Calculated properties

- RbK2PtO2 [Pnnm]: r²SCAN electrons per atom (filled shells, O 2p) 5.1, band centre from the valence band top (filled shells, O 2p) -3.36 eV
- Ca2Au4Zn3Sn [P-4m2]: r²SCAN electrons per atom (filled shells, Au 5d) 9.8, band centre from the Fermi level (filled shells, Au 5d) -4.93 eV, electrons per atom (filled shells, Zn 3d) 10, band centre from the Fermi level (filled shells, Zn 3d) -7.57 eV, electrons per atom (filled shells, Sn 5s) 1.7, band centre from the Fermi level (filled shells, Sn 5s) -7.54 eV